Computed values

OH-terminated α-Al2O3(0001) with 15.3 bridging OH per nm², recoil ejection of Al from the surface, kick along the outward normal to the Al atom, which has 6 Al-O bonds to the surface and lies 1.76 Å below the highest atom, 1.37 nm² cell at 0 K, one trajectory after a recoil of 8.111 eV, the departing fragment being the kicked atoms with any ligands that hung on them, less any that have broken away by r²SCAN molecular dynamics (remark: may be off, as the trajectory didn't conserve energy well) -> sphere-integrated spin magnetization of the escaping fragment at 7.47 fs 0.00 Bohr magnetons, sphere-integrated spin magnetization of the escaping fragment at 17.02 fs 0.00 Bohr magnetons, sphere-integrated spin magnetization of the escaping fragment at 30.7 fs 0.00 Bohr magnetons, sphere-integrated spin magnetization of the escaping fragment at 54.94 fs 0.00 Bohr magnetons, sphere-integrated spin magnetization of the escaping fragment at 96.93 fs 0.00 Bohr magnetons, sphere-integrated spin magnetization of the escaping fragment at 127.67 fs 0.00 Bohr magnetons
pristine Al(110) after an uptake of 17.8 Br atoms nm⁻², recoil ejection of Br from the surface, kick along the outward normal to the Br atom, which has 1 Br-Al bond to the surface and is outermost, 0.90 nm² cell at 0 K, one trajectory after a recoil of 5.424 eV, the departing fragment being the kicked atoms with any ligands that hung on them, less any that have broken away by r²SCAN molecular dynamics -> sphere-integrated spin magnetization of the escaping fragment at 168.86 fs 0.10 Bohr magnetons, sphere-integrated spin magnetization of the escaping fragment at 200.03 fs 0.12 Bohr magnetons, sphere-integrated spin magnetization of the escaping fragment at 261.52 fs 0.00 Bohr magnetons, sphere-integrated spin magnetization of the escaping fragment at 292.68 fs 0.00 Bohr magnetons
pristine W(110) after an uptake of 4.7 O atoms nm⁻², recoil ejection of WO2 from the surface, WO2 kicked as a unit along the outward surface normal, shared ligands included, 10 W-W and 4 O-W surface bonds, W 1.15 Å below the topmost atom, 0.85 nm² supercell, T = 0 K, one 14.04 eV recoil trajectory, fragment taken as the kicked atoms with whatever ligands clung to them, less any lost by r²SCAN molecular dynamics -> sphere-integrated spin magnetization of the escaping fragment at 197.74 fs 4.43 Bohr magnetons, sphere-integrated spin magnetization of the escaping fragment at 239.72 fs 4.52 Bohr magnetons, sphere-integrated spin magnetization of the escaping fragment at 308.58 fs 4.54 Bohr magnetons
HCl-modified H:Si0.5Ge0.5(100)-(2×1) (3.3 added HCl/nm², originally one H per dimer atom), recoil ejection of Cl from the surface, kick along the outward normal to the Cl atom, which has 1 Cl-Si bond to the surface and is outermost, 1.22 nm² cell at 0 K, one trajectory after a recoil of 4.246 eV, the departing fragment being the kicked atoms with any ligands that hung on them, less any that have broken away by r²SCAN molecular dynamics -> sphere-integrated spin magnetization of the escaping fragment at 10.69 fs 0.00 Bohr magnetons, sphere-integrated spin magnetization of the escaping fragment at 23.46 fs 0.00 Bohr magnetons, sphere-integrated spin magnetization of the escaping fragment at 38.86 fs 0.00 Bohr magnetons, sphere-integrated spin magnetization of the escaping fragment at 78.46 fs 0.07 Bohr magnetons, sphere-integrated spin magnetization of the escaping fragment at 135.66 fs 0.07 Bohr magnetons
OH-terminated a-InGaZnO4, reconstructed, with 6.9 F/nm² substituted for OH, recoil ejection of GaF from the surface, kick along the outward normal to the group GaF as a whole with ligands that it shared with its neighbours, which has 3 Ga-O, 1 Ga-F and 1 F-In bonds to the surface and whose Ga lies 1.70 Å below the highest atom, 1.16 nm² cell at 0 K, one trajectory after a recoil of 14.17 eV, the departing fragment being the kicked atoms with any ligands that hung on them, less any that have broken away by r²SCAN molecular dynamics (remark: a learned potential made the glass) -> sphere-integrated spin magnetization of the escaping fragment at 9.58 fs 0.00 Bohr magnetons, sphere-integrated spin magnetization of the escaping fragment at 20.52 fs 0.00 Bohr magnetons, sphere-integrated spin magnetization of the escaping fragment at 32.73 fs 0.00 Bohr magnetons, sphere-integrated spin magnetization of the escaping fragment at 46.6 fs 0.00 Bohr magnetons, sphere-integrated spin magnetization of the escaping fragment at 61.71 fs 0.00 Bohr magnetons, sphere-integrated spin magnetization of the escaping fragment at 78.16 fs 0.00 Bohr magnetons
amorphous HfO2 (6.7 OH per nm²) after substitution of F for OH at 0.8 per nm², recoil ejection of HfF from the surface, HfF launched outward along the surface normal with 15.4 eV, all its atoms at one velocity, 6 Hf-O surface bonds, Hf 1.67 Å below the highest atom, 1.19 nm² cell at 0 K, single run, the outgoing fragment being the kicked atoms with any ligands still hanging on, minus any that broke away by r²SCAN molecular dynamics (remark: may be off, as the trajectory didn't conserve energy well; a learned potential made the glass) -> sphere-integrated spin magnetization of the escaping fragment at 13.3 fs 0.00 Bohr magnetons, sphere-integrated spin magnetization of the escaping fragment at 28.3 fs 0.00 Bohr magnetons, sphere-integrated spin magnetization of the escaping fragment at 44.8 fs 0.00 Bohr magnetons, sphere-integrated spin magnetization of the escaping fragment at 64.3 fs 0.00 Bohr magnetons, sphere-integrated spin magnetization of the escaping fragment at 82.3 fs 0.00 Bohr magnetons, sphere-integrated spin magnetization of the escaping fragment at 107.8 fs 0.00 Bohr magnetons
amorphous SiO2 with 2.1 OSiMe3 and 2.1 OH groups per nm², recoil ejection of Si(OH)2 from the surface, Si(OH)2 launched outward along the surface normal with 17.43 eV, all its atoms at one velocity, 2 Si-O surface bonds, Si 4.83 Å below the highest atom, 1.45 nm² cell at 0 K, single run, the outgoing fragment being the kicked atoms with any ligands still hanging on, minus any that broke away by r²SCAN molecular dynamics (remark: may be off, as the trajectory didn't conserve energy well; a learned potential made the glass) -> sphere-integrated spin magnetization of the escaping fragment at 340.7 fs 0.00 Bohr magnetons, sphere-integrated spin magnetization of the escaping fragment at 395.72 fs 0.00 Bohr magnetons, sphere-integrated spin magnetization of the escaping fragment at 454.26 fs 0.00 Bohr magnetons, sphere-integrated spin magnetization of the escaping fragment at 501.87 fs 0.00 Bohr magnetons
surface-fluorinated monoclinic ZrO2(-111) (F areal density 18.0 nm⁻²), recoil ejection of ZrF from the surface, E_kick = 17.5 eV away from the surface along its normal, on ZrF as a whole incl. bridging ligands, single run, 3 Zr-O, 3 Zr-F and 1 F-Zr anchoring bonds, Zr 2.30 Å below the topmost atom, 1.33 nm² cell, 0 K, fragment tracked as kicked atoms with attached ligands, dissociated ones removed by r²SCAN molecular dynamics (remark: may be off, as the trajectory didn't conserve energy well) -> sphere-integrated spin magnetization of the escaping fragment at 94.34 fs 0.00 Bohr magnetons, sphere-integrated spin magnetization of the escaping fragment at 121.93 fs 0.00 Bohr magnetons, sphere-integrated spin magnetization of the escaping fragment at 156.41 fs 0.00 Bohr magnetons, sphere-integrated spin magnetization of the escaping fragment at 216.1 fs 0.00 Bohr magnetons, sphere-integrated spin magnetization of the escaping fragment at 278.72 fs 0.00 Bohr magnetons, sphere-integrated spin magnetization of the escaping fragment at 326.72 fs 0.00 Bohr magnetons